Computed values

According to vdW-DF-cx, HgPbSeTe (space group R3m, #160) has a volume of 36.8 Å³/atom.